Simulation summary

trigonal BaMnS2O8 [P321], neutral antisite Mn on the S sublattice (Mn_S), calculated in a cell of 36 atoms by LDA+U → cell spin magnetic moment 16 μ_B, maximum local spin moment 4.458 μ_B
MoBr4 [C2/m], Se substituting for Br (site 1 of 3), 1 in 24 by DFT-LDA (remark: doubtful: the moment doesn't fit the electron count, so bands are partly filled on this k-mesh) → cell spin magnetic moment 0.531 μ_B, maximum local spin moment 0.175 μ_B
rhombohedral Eu2PI [R-3m], neutral Eu vacancy defect (Vac_Eu), calculated in a cell of 28 atoms by hybrid DFT (HSE06) → cell spin magnetic moment 89 μ_B, maximum local spin moment 6.906 μ_B
3R delafossite YCuO2, Cu-site Sb (Sb_Cu), 1 of 7 replaced by DFT-LDA → cell spin magnetic moment 1.976 μ_B, maximum local spin moment 0.434 μ_B
vacancy-ordered double perovskite Rb2ZrCl6 [Fm-3m], neutral native Cl interstitial (Cl_i), calculated in a cell of 36 atoms by DFT-LDA → cell spin magnetic moment 1 μ_B, maximum local spin moment 0.390 μ_B
cubic perovskite BaZrO3, Ba-site Gd (Gd_Ba), 25% Gd-doped by RS-DDH (remark: doubtful) → cell spin magnetic moment 7 μ_B, maximum local spin moment 6.847 μ_B
triclinic Ba2LaRuO6 [P-1], neutral O vacancy defect (Vac_O) (site 3 of 3), calculated in a cell of 30 atoms by DFT (r2SCAN) (remark: not the ground state) → cell spin magnetic moment 7 μ_B, maximum local spin moment 1.556 μ_B
high-pressure clinoenstatite (MgSiO3) [C2/c], B substituting for Si, 1 in 8 by LAK → cell spin magnetic moment 1 μ_B, maximum local spin moment 0.700 μ_B
cubic Nb3Al2C [P4132], Nb-site Mn (Mn_Nb), 1 of 12 replaced by revTPSS (remark: doubtful: the moment doesn't fit the electron count, so bands are partly filled on this k-mesh) → cell spin magnetic moment 2.443 μ_B, maximum local spin moment 2.656 μ_B
4H-GeC, neutral Ge vacancy defect (Vac_Ge) (site 2 of 2), calculated in a cell of 32 atoms by B1WC (remark: doubtful) → cell spin magnetic moment 0.500 μ_B, maximum local spin moment 0.362 μ_B
trigonal Cd2Zn4S3Te3 [P3m1], Cd-site In (In_Cd) (next to 3 S and 1 Te), 1 of 8 replaced by HISS (remark: doubtful) → cell spin magnetic moment 0.500 μ_B, maximum local spin moment 0.133 μ_B
trigonal SrNiTeO6 [P312], neutral H interstitial (H_i), calculated in a cell of 27 atoms by DFT (PBEsol) → cell spin magnetic moment 1 μ_B, maximum local spin moment 0.698 μ_B
vacancy-ordered double perovskite Cs2ZrCl6, neutral Cs vacancy defect (Vac_Cs), calculated in a cell of 36 atoms by hybrid DFT (HSE06) → cell spin magnetic moment 1 μ_B, maximum local spin moment 0.057 μ_B
elpasolite Cs2NaUCl6, Cl-site Br (Br_Cl), 1 of 18 replaced by DFT (PBEsol) → cell spin magnetic moment 9 μ_B, maximum local spin moment 2.619 μ_B
monoclinic Mg3Ga2GeO8 [Cm], neutral antisite Mg on the Ga sublattice (Mg_Ga) (site 2 of 2), calculated in a cell of 28 atoms by optPBE-vdW → cell spin magnetic moment 0.999 μ_B, maximum local spin moment 0.420 μ_B
trigonal Mg2SiO4 [P-3m1], Mg-site Rh (Rh_Mg) (site 1 of 2), 1 of 12 replaced by MS2 → cell spin magnetic moment 1 μ_B, maximum local spin moment 0.882 μ_B